First-principles data

P42/nmc ZrO2 containing 3.12 cation% Si and non-compensating O vacancies on 3.12% of the O sublattice, stress-free, one quasi-random Zr31SiO62 cell
functional: r2SCAN+rVV10
cell volume normalized per cation site: 33.23 Å³

the gas-phase ligand exchange MoO2F2 + AlH(CH3)2 → MoH(O)2F + Al(CH3)2F
functional: ωB97X-D3(BJ)
length of the first reactant's molybdenum–fluorine bond undergoing reaction: 1.84 Å
Mayer's bond order for the reacting molybdenum-fluorine bond in the first-listed reactant: 0.82
atomic charge of Mo in the first reactant from Hirshfeld population analysis: 1.10 e
r(Al-H) for the reacting bond of reactant 2: 1.59 Å
Mayer's bond order for the reacting aluminum-hydrogen bond in the second-listed reactant: 0.94
Hirshfeld charge of the aluminum atom in the second reactant: 0.55 e

the reaction cyclo[C(CC)CHCHCHCHCH]* → cyclo[C(CC)CCHCHCHCH]* + H* on Mo(111)
functional: harmonic transition-state theory on r2SCAN+rVV10//rev-vdW-DF2
remark: the same calculation in rev-vdW-DF2 missed its lab check on barriers; a lower minimum than the products' lies just after the saddle
300 °C reverse rate constant per site at unit coverages, log10(k/s⁻¹): 3.7

amorphous 10:1:1 indium-gallium-zinc oxide, O atom (bonded to 3 In; 2.93 Å from the defect) at an O vacancy holding one H (charge +1; as H on metal; the missing O was bonded to 3 In; nearest metals In at 1.8 Å, In at 2.2 Å, In at 2.3 Å, In at 3.2 Å and In at 3.6 Å)
functional: LAK on r2SCAN geometries
remark: such values missed their lab check; a learned potential made the glass
¹⁷O quadrupole coupling C_Q (eQV_zz/h): 5.38 MHz

surface reaction NBN_ads → BN_ads + N_ads on single-crystal Ru(10-15)
functional: rev-vdW-DF2
remark: this method missed its lab check; the barrier may be too low, as DFT didn't follow the whole path
ETS − EIS, with the adsorbed reactant as initial state: 1.13 eV

reactant complex of the gas-phase reaction HfCpCl3 + HOSiH2OSiH2OH → Hf(OSiH2OSiH2OH)CpCl2 + HCl, singlet; second reactant: a molecular model of a pair of neighbouring silanols; surface modeled: silica
functional: PW6B95-D3(BJ)//ωB97X-D3(BJ)
remark: not checked against measurements
enthalpy minus the summed enthalpies of the isolated reactants, all at 298 K: -98.3 kJ/mol

MeCHO adsorbed on bare α-MoO3(010), coverage 0.77 per nm², intact
functional: RPBE-D3//r2SCAN+rVV10
remark: at best metastable, as a reacted form is lower in r2SCAN+rVV10
ΔE_ads (negative means binding): -0.29 eV

solid CH3NOSi (SMILES O=C=N[SiH3]), molecular crystal, space group Pnma, 4 formula units per primitive cell
functional: r2SCAN-D4//rev-vdW-DF2
remark: the same calculation in rev-vdW-DF2 missed its lab check on differences between like compounds
static energy of sublimation ΔE_sub, phonons and molecular vibrations excluded: 46.4 kJ/mol
enthalpy of sublimation at 298 K: 40.3 kJ/mol
dispersion component (D4) of the static energy of sublimation: 20.6 kJ/mol

antipolar orthorhombic (Pbca) HfO2, clamped to the polar phase's (101) plane at -2% biaxial strain, in its own lowest orientation
functional: HSE06 on r2SCAN+rVV10 geometries
remark: not checked against measurements
offset of the highest occupied level from that of the polar Pca2_1 film, aligned at the anions: -0.10 eV
CBM relative to the polar Pca21 film's CBM, anion-aligned: -0.19 eV

(110)-oriented NiAl with Al(CH3CH(CH2)CH3)2Cl adsorbed on its Al/Ni-terminated surface
functional: r2SCAN+rVV10//rev-vdW-DF2
remark: the same calculation in rev-vdW-DF2 missed its lab check
binding energy to the surface (negative if bound): -1.66 eV
ΔEf [Al(s), CH4(g), HCl(g), H2(g) reference]: 2.96 eV

clean W(110), reaction MoCl5 → MoCl4* + Cl* at a full inhibitor layer of diethyl sulfide (bound by Et2S → C2H5S* + C2H5*; 2.7 per nm²), less one molecule per cell,, 1.48 nm² cell
functional: optB88-vdW//r2SCAN+rVV10
remark: not checked against measurements; the inhibitors move aside, over an unknown barrier
energy change of reaction from isolated reactants to adsorbed products: -5.33 eV

a-InGaO (In:Ga = 1:1), O atom (bonded to 1 In and 2 Ga; 2.72 Å from the defect) at interstitial H (charge +1; as a hydroxyl; nearest metals Ga at 2.4 Å, In at 2.7 Å, Ga at 3.0 Å, Ga at 3.0 Å and In at 3.1 Å)
functional: r2SCAN
remark: such values missed their lab check; a learned potential made the glass
¹⁷O quadrupole coupling C_Q (eQV_zz/h): 5.75 MHz
quadrupolar asymmetry: 0.24

amorphous SiO2 with 4.1 OH per 100 Å² of surface, trichloro(cyclopentadienyl)hafnium adsorbed on a full inhibitor layer of acetic acid (bound by AcOH + OH* → C2H3O2* + H2O; 3.4 per nm²), 1.45 nm² cell
functional: transition-state theory on rev-vdW-DF2//r2SCAN+rVV10
remark: not checked against measurements; one patch of a glass that a learned potential made; the slab has a lower form; with estimated vibrations
Arrhenius Ea for molecular desorption at 250 °C: 0.73 eV
log10[k_des,mol (s⁻¹)] at 150 °C: 10.8
log10[k_des,mol (s⁻¹)] at 250 °C: 12.5

gaseous CoF, name: cobalt monofluoride
functional: binary-encounter-Bethe (BEB) theory on Hartree-Fock orbitals with an ωB97M-V threshold
remark: not checked against measurements; Hartree-Fock's electronic state may differ from DFT's; a ground state's spin is unsure; spin-contaminated
total cross section for ionization by electron impact at 70 eV: 4.07 Å²
total cross section for ionization by electron impact at 100 eV: 4.18 Å²
total cross section for ionization by electron impact at 200 eV: 3.79 Å²
total cross section for ionization by electron impact at 500 eV: 2.59 Å²
total cross section for ionization by electron impact at 1000 eV: 1.69 Å²

Zr–I bond cleavage on electron attachment to gas-phase ZrI giving I⁻ and neutral Zr
functional: CCSD(T)//ωB97X-D3(BJ)
remark: not checked against measurements; a ground state's spin is unsure; an atom's spin-orbit lowering may be too small
reaction threshold energy from thermochemistry at 0 K: 0.09 eV

TiN (space group Fm-3m), in biaxial tension in (110), equal strains in the plane, free along its normal
functional: r2SCAN
remark: not checked against measurements; run without spin, though a magnetic state lies lower at the highest stress; in r2SCAN an instability sets in before the peak
first-peak true stress of the perfect crystal in biaxial tension: 61.2 GPa
nominal equibiaxial strain at the stress maximum: 24 %
ratio of theoretical strength to biaxial modulus (σth/M): 0.097

cubic zinc-blende AlN with 12.5% of the cations substituted by Zn and 12.5% by Si, stress-free, one quasi-random Al36Zn6Si6N48 cell
functional: HSE06 on r2SCAN+rVV10 geometries
remark: this method missed its lab check
calculated bandgap energy (counting any defect levels): 3.53 eV

a-InGaO (In:Ga = 1:5), O atom (bonded to 1 In and 2 Ga; 3.26 Å from the defect) at an O vacancy (charge 0; the missing O was bonded to 1 In and 2 Ga; nearest metals In at 1.5 Å, Ga at 1.8 Å, Ga at 2.5 Å, Ga at 3.4 Å and Ga at 3.7 Å)
functional: r2SCAN
remark: such values missed their lab check; a learned potential made the glass
¹⁷O quadrupole coupling C_Q (eQV_zz/h): 5.28 MHz
quadrupolar asymmetry: 0.28

interstitial N at the coincidence interface of NiAl(110) with Ru(0001), most stable site, one solute atom per 0.93 nm², matched at 8:15 surface cells, rotated by 30°, Ru strained by -0.2% and -2.2%
functional: r2SCAN
remark: an idealized interface, with no sites tried inside the Ru
minimum N-Ni distance from the solute: 1.87 Å
minimum N-Ru distance from the solute: 1.95 Å
minimum N-Al distance from the solute: 2.04 Å
Bader charge of the N solute: -1.48 e
Voronoi volume of the N solute: 8.2 Å³

GaAs, molybdenum substitutional on gallium
functional: DD-RSH-CAM
remark: spin-orbit coupling matters here, and is left out; less sure for a partly filled d or f shell
(1+/0) level relative to the valence band maximum: 0.88 eV
(1+/0) level's depth below the conduction band minimum: 0.69 eV
(0/1-) level relative to the valence band maximum: 1.26 eV
(0/1-) level's depth below the conduction band minimum: 0.31 eV
expt.: GaAs (F-43m): defect level below the conduction band 0.806 eV (for Mo, acceptor, substitutional, Ga site uncertain, luminescence)

ZrCo2Si2 (space group I4/mmm), r2SCAN structure
functional: LAK + Boltzmann transport with a constant mean free path
remark: the same calculation in r2SCAN missed its lab check
weak-field ordinary Hall coefficient at 295 K with the magnetic field along the a axis: 0.307 ×10⁻¹⁰ m³/C
low-field ordinary Hall coefficient RH at 295 K for B ∥ c: 0.133 ×10⁻¹⁰ m³/C
ordinary RH at 295 K (low-field limit, directional average, negative if electron-like): 0.249 ×10⁻¹⁰ m³/C

Si2N2O (space group Cmc21), carbon substitutional on nitrogen, charge 0, spin 1/2, about C1 symmetry, nucleus: Si with 1 O at 1.62 Å and 3 N at 1.71 to 1.73 Å, 4.42 Å from the atom with the most spin
functional: HSE06
site spin magnetisation (Voronoi-cell integration): 0.002 electrons
PAW-sphere s spin population of the atom: 0.001 electrons
integrated p spin density inside the atomic PAW sphere: 0.001 electrons

*Al(CH2CHCH2)Cl → *Al(CH2CHCH2) + *Cl on the Al/Co-terminated CoAl(110) facet
functional: RPBE//rev-vdW-DF2
remark: this method puts whole depositions too far uphill
reaction energy relative to isolated adsorbed species, without coadsorbate interactions: 0.36 eV

rock-salt MgO with 2 Be for Mg in 16 formula units, lowest arrangement found, stress-free, space group Cc, pseudocubic axes a ≤ b ≤ c
functional: r2SCAN+rVV10
remark: not checked against measurements; includes local shifts around the defects
mean polar displacement Δ_Mg along a: 0.033 Å
average Mg polar off-centering along b: 0.000 Å
mean Mg polar displacement ⟨uc⟩: 0.040 Å
ionic polarization P_ion (nominal charges): 19.9 μC cm⁻²

amorphous In-Ga oxide (In:Ga = 1:2), O vacancy holding one H (charge 0; as H on metal; the missing O was bonded to 2 Ga; nearest metals Ga at 1.6 Å, Ga at 1.9 Å, Ga at 2.6 Å, In at 3.2 Å and Ga at 3.5 Å)
functional: LAK on r2SCAN geometries
remark: not checked against measurements; a learned potential made the glass; it may ionize in a larger cell; this form is never the stable one in HSE06
standard deviation of the complete electron paramagnetic resonance line shape from hyperfine coupling to indium, gallium and hydrogen nuclei: 157.7 mT
standard deviation of the full EPR spectrum due to In, Ga and H hyperfine splittings excluding the largest-contributing nucleus: 13.1 mT
spin PR (fraction of the ~180-atom supercell): 0.021

2H-MoSe2 (P63/mmc) substitutionally doped with arsenic to 5.0×10²⁰ cm⁻³ (1.56% of the selenium sites), bulk layered crystal, periodic array of neutral dopants, at the undoped r2SCAN+rVV10 lattice, no spin-orbit coupling
functional: r2SCAN on r2SCAN+rVV10 geometries
remark: not checked against measurements
calculated EC − EV of the undoped host: 0.998 eV

fcc Cu symmetric tilt Σ5 (310)/[001] GB with Se solute, substituting for Cu 2.1 Å from the boundary plane, one solute atom per 0.81 nm²
functional: r2SCAN
remark: this method missed its lab check
ΔE_seg (bulk Cu substitutional reference, negative = exothermic segregation): -0.38 eV

Σ5 (210)[001] symmetric tilt coincidence-site-lattice boundary in CsCl-type RuAl with S occupying the Al site, one solute atom per 1.19 nm²
functional: RPBE
remark: not checked against measurements
min E_seg vs. substitutional solute in bulk RuAl (E_seg < 0: segregation favored): -1.01 eV

gas-phase dissociative electron attachment e⁻ + Ta(OMe) → Ta + OCH3⁻
functional: B2GP-PLYP-D3(BJ)//ωB97X-D3(BJ)
remark: not checked against measurements; includes a large, rough spin-orbit shift; spin-contaminated; an atom's spin-orbit lowering may be too small
reaction threshold energy from thermochemistry at 0 K: 2.86 eV

gaseous trimethylarsine (AsMe3), As atom (bonded to 3 C), isolated molecule
functional: HSE06 ΔSCF on r2SCAN+rVV10 geometries
remark: its lab check passed, but lacked some of these elements; its calibration, in a metal, may not carry over
As 3d5/2 photoelectron peak position on a vacuum-referenced binding-energy scale calibrated with one experimental line: 47.75 eV

amorphous 1:1:2 indium-gallium-zinc oxide, O atom (neighbours Ga at 1.87 Å (which has 3 O), Zn at 1.95 Å (4 O), Zn at 2.07 Å (4 O), In at 2.31 Å (6 O); 3.16 Å from the defect) at an O vacancy (charge +1; the missing O was bonded to 1 Ga and 2 Zn; nearest metals Ga at 1.8 Å, Zn at 2.0 Å, Zn at 2.4 Å, Zn at 3.5 Å and Zn at 3.7 Å)
functional: LAK on r2SCAN geometries
remark: not checked against measurements; a learned potential made the glass; this form is never the stable one in HSE06
isotropic ¹⁷O hyperfine constant a_iso: -45.0 MHz
principal value of A(¹⁷O) with the smallest magnitude: -34.9 MHz
principal value of A(¹⁷O) with the second-largest magnitude: -35.1 MHz
¹⁷O hyperfine coupling Azz (largest-magnitude principal value): -65.1 MHz

w-AlN:La with La at 33.3% of cation sites, (0001) film at 0% biaxial strain, one quasi-random Al32La16N48 cell
functional: LDA
remark: not checked against measurements
a-axis lattice constant: 3.347 Å
lattice parameter c: 5.349 Å